Compound & Space group & System & Theory & Remark & net magnetic moment μ [μB/atom] \\
\hline
Nb4VN5 & I4/mmm & +2% biaxial strain in the (100) plane & GGA-PBEsol & - & 0.1 \\
CoAu2Cu & C2/m & - & SCAN & - & 0.5 \\
BaPbMn2O6 & P-6m2 & - & GGA-PBE & - & 0.6 \\
NiPd & P-6m2 & - & revPBE & - & 0.5 \\
Ti2Nb3CrN6 & P3m1 & - & rev-vdW-DF2 & - & 0.2 \\
La3Ti2CoO9 & P4/mmm & at 16 GPa & r²SCAN & - & 0.1 \\
Nd2CoO4 & Fmmm & - & GGA-PBEsol & not the ground state & 0.0 \\
MoVS4 & P-6m2 & - & rev-vdW-DF2 & - & 0.1 \\